Calculated properties

crystal & space group & theory & remark & result & expt. \\
\hline
Ti2V4O9 & P-3c1 & HSE06 & without scattering by spins & a-axis lattice thermal conductivity at 300 K (BTE, HSE06) 12.96 W/(m K); HSE06 phonon thermal conductivity in the b direction at 300 K from Boltzmann transport theory 12.96 W/(m K); c-axis κ$_l$ at T = 300 K obtained by solving the BTE at the HSE06 level 11.04 W/(m K); direction-averaged LTC in the isotopically pure limit at 300 K (phonon BTE at the HSE06 level) 12.47 W/(m K); highest principal lattice thermal conductivity at 300 K from the Peierls–Boltzmann equation with the HSE06 hybrid functional 12.96 W/(m K) & - \\
rhombohedral Al$_2$C$_3$N$_6$ & R$\bar{3}$c, #167 & HSE06 & - & a-axis lattice thermal conductivity at 300 K (BTE, HSE06) 11.45 W/(m K); HSE06 phonon thermal conductivity in the b direction at 300 K from Boltzmann transport theory 11.45 W/(m K); c-axis κ$_l$ at T = 300 K obtained by solving the BTE at the HSE06 level 17.27 W/(m K); phonon mean free path at 50% cumulative lattice thermal conductivity at 300 K (BTE, HSE06) 28.2 nm; direction-averaged LTC in the isotopically pure limit at 300 K (phonon BTE at the HSE06 level) 13.40 W/(m K); four-phonon scattering fraction for heat-carrying phonons at 300 K (BTE, HSE06) 15.0 % & - \\
alpha-Zr$_2$O$_9$P$_2$ & C2/m, #12 & HSE06 & - & a-axis lattice thermal conductivity at 300 K (BTE, HSE06) 4.58 W/(m K); HSE06 phonon thermal conductivity in the b direction at 300 K from Boltzmann transport theory 8.89 W/(m K); c-axis κ$_l$ at T = 300 K obtained by solving the BTE at the HSE06 level 3.46 W/(m K); phonon mean free path at 50% cumulative lattice thermal conductivity at 300 K (BTE, HSE06) 40.2 nm; direction-averaged LTC in the isotopically pure limit at 300 K (phonon BTE at the HSE06 level) 6.07 W/(m K); four-phonon scattering fraction for heat-carrying phonons at 300 K (BTE, HSE06) 17.3 % & Zr2O9P2 (β, Cmce): thermal conductivity 4.01 W/(m K) (ceramic, 298 K, about 96% dense) \\
orthorhombic LiSrAs (lithium strontium arsenide) & Pnma, #62 & HSE06 & - & a-axis lattice thermal conductivity at 300 K (BTE, HSE06) 2.29 W/(m K); HSE06 phonon thermal conductivity in the b direction at 300 K from Boltzmann transport theory 3.41 W/(m K); c-axis κ$_l$ at T = 300 K obtained by solving the BTE at the HSE06 level 1.91 W/(m K); phonon mean free path at 50% cumulative lattice thermal conductivity at 300 K (BTE, HSE06) 16.4 nm; direction-averaged LTC in the isotopically pure limit at 300 K (phonon BTE at the HSE06 level) 2.55 W/(m K); four-phonon scattering fraction for heat-carrying phonons at 300 K (BTE, HSE06) 13.0 % & - \\